First-principles data

| formula | system | method | remark | result |
|---|---|---|---|---|
| isolated Si adatom on Hf(0001) | - | RPBE | the same calculation in r2SCAN+rVV10 missed its lab check on barriers; the slab's magnetism may be an artefact | minimum activation energy for surface diffusion by hopping 0.257 eV |
| SiO2 on Si0.5Ge0.5(001) strained to Si | O atom (bonded to 2 Si at 1.64 to 1.66 Å with an angle of 161°; 2.6 Å from the defect's centre; 2.9 Å into the amorphous SiO2 from the interface) at an O vacancy (charge 0; 2.2 Å into the amorphous SiO2 from the interface) in a stack | PBEsol ΔSCF on HSE06 geometries | atoms' shifts narrowly missed their lab check; one small model of the interface; the alloy is an ordered stand-in | O 1s core-level shift with respect to the mean binding energy in the interior of a-SiO<sub>2</sub> without the defect -0.24 eV; initial-state part of ΔE<sub>B</sub>(O 1s) w.r.t. the mean E<sub>B</sub> of interior sites in amorphous SiO<sub>2</sub> with the defect absent 0.23 eV; final-state shift ΔE<sub>FS</sub>(O 1s) vs. the mean line inside a-SiO<sub>2</sub> without the defect -0.47 eV |